Simulation summary

crystal; space group; functional; total magnetic moment per atom [μ_B/atom]
AgCd2InSe4; I-42m; r²SCAN+rVV10; 0.00